Task: estimate the DFT (r2SCAN) result for Ta2Cr2C3 in R-3m (no spin).
Answer: mean atomic volume 10.7 Å³/atom